Computed values

When a (10-11) slab of Ca2GdO3 (No. 164) is calculated with r2SCAN+rVV10, the surface energy is 1.09 J m-2.
We ran r2SCAN+rVV10 on a (1 2 0) slab of Ca5Al2Sb6 (No. 55) and found that its surface energy is 0.80 J m-2.
When a (1 0 1) slab of Tc3FeAl4 (No. 51) is calculated with r²SCAN, the surface energy is 2.27 J m-2.
We ran r2SCAN+rVV10 on a (0 1 0) slab of PbSbO2I (No. 63) and found that its surface energy is 0.40 J m-2.
We ran r²SCAN on a (1 1 -1) slab of two-layer pseudowollastonite (CaSiO3) and found that its surface energy is 0.93 J m-2.
When the (013) surface of TiCuAl (Amm2) is calculated with r²SCAN, the surface energy is 1.99 J m-2.
We ran r2SCAN+rVV10 on a (1 1 1) slab of Co2AuTe4 (No. 227) (no spin) and found that its surface energy is 0.92 J m-2.
We ran r²SCAN on a (2 1 1) slab of AcB6 (No. 221) and found that its surface energy is 2.09 J m-2.
When a (20-25) slab of Mg2PtCu3 (No. 166) is calculated with r²SCAN, the surface energy is 1.55 J m-2.
When a (1 1 0) slab of BaRuGa3 (No. 221) is calculated with GGA-PBEsol, the surface energy is 1.25 J m-2.
We ran r²SCAN on the (021) surface of YSn2 (Cmcm) and found that its surface energy is 0.89 J m-2.
When a (1 1 0) slab of MgSiAsP (No. 24) is calculated with r2SCAN+rVV10, the surface energy is 0.94 J m-2.
We ran r²SCAN on a (0 0 1) slab of Ru3AuAl4 (No. 123) and found that its surface energy is 1.39 J m-2.
We ran r²SCAN on a (10-10) slab of Li7In2 (No. 164) (remark: perhaps lowered by a distortion) and found that its surface energy is 0.60 J m-2.
We ran r²SCAN on a (1 1 0) slab of ordered Ag2CdGe0.125Si0.875S4 (No. 8) and found that its surface energy is 0.28 J m-2.
We ran r2SCAN+rVV10 on a (0 0 1) slab of Y8As4S3 (No. 12) and found that its surface energy is 0.88 J m-2.